| Formula | System | Theory | Remark | ¹³⁹La Fermi contact hyperfine coupling [MHz] | ¹³⁹La dipolar hyperfine term A$_{dip}$ (A∥ = A$_{iso}$ + 2A_dip) [MHz] |
|---|---|---|---|---|---|
| hexagonal lanthanum sesquioxide | Y$_\text{La}$-Y$_\text{La}$ complex, charge +1, spin 1/2, about Cs symmetry, nucleus: La with 7 O at 2.33 to 2.93 Å, 2.93 Å from the atom with the most spin | r²SCAN on HSE06 geometries | the isotropic part lacks core polarization | -1.01 | 2.77 |